Simulation summary

DFT-r2SCAN gives Ba₃InAs₃ [#62] a formation energy of -1.23 eV/atom. PBE0 predicts that Li7AlNb2O10 [P-1] has a formation energy of -2.57 eV/atom. DFT-r2SCAN gives xenotime-type LuAsO₄ a formation energy of -2.56 eV/atom. DFT-r2SCAN gives HfH₂S [#59] a formation energy of -0.90 eV/atom. DFT-r2SCAN predicts that WGa [#129] has a formation energy of 0.10 eV/atom. DFT-r2SCAN gives Y₉Co₈Al₇ [#6] a formation energy of -0.31 eV/atom. DFT-PBEsol gives LaRuGaN [#129] a formation energy of -0.70 eV/atom. r²SCANh predicts that Zn₁₅Sn₈GeO₃₂ [#12] has a formation energy of -1.68 eV/atom. DFT-r2SCAN gives CuAl2-type FeSn₂ a formation energy of 0.12 eV/atom. DFT-r2SCAN gives ScZrMnAl₃ [#160] a formation energy of -0.51 eV/atom. DFT-r2SCAN gives RhIrO₄ [#65] a formation energy of -0.98 eV/atom. r²SCAN+U predicts that LiSr₈Cu₃(AsO₄)₇(ClO₄) [#1] has a formation energy of -2.04 eV/atom. DFT-r2SCAN gives Ni9Pd2B10 [Pm-3m] a formation energy of -0.17 eV/atom. r²SCAN+rVV10 gives TlBa₂Ta₃O₁₀ [#123] a formation energy of -3.07 eV/atom. DFT-r2SCAN predicts that LuV₆S₈ [#10] has a formation energy of -1.45 eV/atom. DFT-r2SCAN gives ThCo₄B [#191] a formation energy of -0.21 eV/atom. r²SCAN+rVV10 gives Sc3ZrGaSi2Te [Cmcm] a formation energy of -0.97 eV/atom. Measurements on BaSe (Fm-3m) find a formation enthalpy of -89 kcal/mol (298.15 K). DFT-HSE06 gives BaSe [#194] a formation energy of -2.20 eV/atom. DFT-r2SCAN gives Gd2Ge2O7 [P1] a formation energy of -2.77 eV/atom. DFT-PBEsol gives Cu2NiAl [I4/mmm] a formation energy of -0.28 eV/atom. DFT-r2SCAN gives CaW₄Ru₄₅Os₆ [#187] a formation energy of 0.03 eV/atom. Measurements on SiC (P63mc) find a formation enthalpy of -65.2 kJ/mol (6H, 298 K). r²SCAN+rVV10 gives moissanite-6H (SiC) a formation energy of -0.32 eV/atom. DFT-HSE06 predicts that BeSiN₂ [#26] has a formation energy of -1.31 eV/atom. Experimentally, Te (amorphous) has a formation enthalpy of 2.7 kcal/mol (298 K, relative to crystalline Te). r²SCAN+D4 predicts that Te [R-3m] has a formation energy of 0.07 eV/atom. DFT-r2SCAN predicts that Zr₈Pb₅C₆ [#187] has a formation energy of -0.76 eV/atom. DFT-r2SCAN gives Lu₃Ru₂Ge₃ [#63] a formation energy of -0.82 eV/atom. DFT-r2SCAN gives LaNi₂Zn₅ [#71] a formation energy of -0.29 eV/atom. r²SCAN+rVV10 gives CuAt [F-43m] a formation energy of 0.04 eV/atom. DFT-r2SCAN gives Ca8Mn15BeP16 [P3m1] a formation energy of -0.97 eV/atom. r²SCAN+rVV10 predicts that CuZn₅S₅I [#26] has a formation energy of -0.81 eV/atom. r²SCAN+rVV10 predicts that Zn₂AuRe₂SbO₁₄ [#163] has a formation energy of -1.38 eV/atom. DFT-HSE06 predicts that KAlTe2 [I4/mcm] has a formation energy of -0.93 eV/atom.